Task: estimate the GGA-PBEsol result for AuGaSn [I4mm, no. 107].
Answer: mean atomic volume 20.1 Å3/atom

Q: What does GGA-PBE give for TiSi [Fm-3m]?
A: The bulk modulus is 115 GPa.

Task: estimate the GGA-PBEsol result for MgPbO2 [Amm2, no. 38].
Answer: mean atomic volume 14.1 Å3/atom

Task: estimate the REBO (force field) result for a 2D sheet of MoS2 (in-plane ε_xx = ε_yy = +4.5%).
Answer: E(ε) − E(0) 67.55 meV/atom and mean in-plane 2D stress (positive = tensile) 7.612 N/m